Computed values

When ordered AlP0.5As0.5 [P3m1] is calculated with LDA, the Debye temperature Θ_D from the average sound velocity is 449.4 K. We ran GGA-PBE on L12 FePd3 and found that its Debye temperature Θ_D from the average sound velocity is 343.1 K. We ran GGA-PBEsol on ordered Sn0.5Si0.5O2 [Cmmm] and found that its Debye temperature Θ_D from the average sound velocity is 721.6 K. We ran GGA-PBE on AlCu2InO4 [P2/m] and found that its Debye temperature Θ_D from the average sound velocity is 444.1 K. We ran SevenNet-0 (machine-learned potential) on ordered SnGe0.5Si1.5N4 [Pm] and found that its Debye temperature Θ_D from the average sound velocity is 515.8 K. When InAlP2 [P-6m2] is calculated with GGA-PBEsol, the Debye temperature Θ_D from the average sound velocity is 246.5 K. When rock-salt CrN [Fm-3m] is calculated with GGA-PBEsol (remark: not the ground state), the Debye temperature Θ_D from the average sound velocity is 639.6 K. When ordered Sn0.1Ge0.8Si0.1 [Cm] is calculated with GGA-PBEsol (remark: doubtful), the Debye temperature Θ_D from the average sound velocity is 339.2 K. We ran MACE-MPA-0 (machine-learned potential) on CuH2Li [I-42d] and found that its Debye temperature Θ_D from the average sound velocity is 446.9 K. When BiIn3O6 [R3] is calculated with LDA, the Debye temperature Θ_D from the average sound velocity is 365.3 K. We ran GGA-PBEsol on Co2RuTa [P4/mmm] and found that its Debye temperature Θ_D from the average sound velocity is 465.3 K. When Cd2SeTe [P-4m2] is calculated with SevenNet-l3i5 (machine-learned potential), the Debye temperature Θ_D from the average sound velocity is 157.7 K.